Crystal & Symmetry & System & Functional & Remark & Result \\
\hline
rhombohedral AlAs3In4P2 & R3m, #160 & - & BLYP & - & calculated minimum direct band gap 0.220 eV \\
orthorhombic CrSc5 & Cmmm, #65 & - & PBEsol & not the ground state & incompressibility 62 GPa \\
monoclinic AsLa6P3Se2 & C2, #5 & (100) in-plane biaxial strain of +1.6% & r2SCAN+SOC & - & atomic volume 28.8 Å³ per atom \\
monoclinic Ge2Se & P21/m, #11 & - & r2SCAN+rVV10 & - & average DOS within approximately ±0.4 eV of the Fermi level 0.064 states/eV per atom; highest Gamma-point phonon wavenumber of the calculated cell 309.3 1/cm \\